{"compound": "fcc gold", "system": "+2% (001) biaxial strain", "method": "PW91", "in-plane ρ_0 × λ (⊥ c) [10⁻¹⁶ Ω m²]": 8.686, "(ρλ)_c [10⁻¹⁶ Ω m²]": 8.880, "half-trace of the in-plane stress tensor (compression negative) [GPa]": 0.424}
{"compound": "W₂RuAl₅", "space_group": "#123", "method": "DFT (PBE)", "DOS near E_F (about ±0.2 eV) [states/eV per atom]": 0.569}